Q: What does PBE0-D3(BJ)//ωB97X-D3(BJ) give for gaseous AlMe2(NC4H8) (name: dimethyl(pyrrolidino)aluminium) (remark: not checked against measurements; the ion is at best metastable)?
A: The electron affinity E(optimized neutral) − E(optimized anion) is -0.10 eV and the vertical detachment energy of the anion is 0.57 eV.